Simulation summary

low-density a-InGaZnO₄ (ρ = 5.53 g/cm³), O atom (bonded to 1 Ga and 2 Zn at 1.82 to 1.91 Å), quenched, defect-free, sample ID 2 | HSE06 on r2SCAN geometries (remark: such values missed their lab check; a learned potential made the glass) | C_Q(¹⁷O): 5.52 MHz